Crystal & Symmetry & Theory & Remark & Result \\
\hline
GaAg$_{2}$PdY$_{4}$ & R-3m, No. 166 & r²SCAN+D3(BJ)+SOC & doubtful: it includes the strain energy of another functional's geometry & ΔH$_{f}$ -0.6 eV per atom \\
CoIr$_{2}$Mo & Amm2, No. 38 & PBEsol+DMFT & - & largest local d moment surviving at long times in the paramagnet 0.392 μ_B; max. instantaneous d moment 1.765 μ_B \\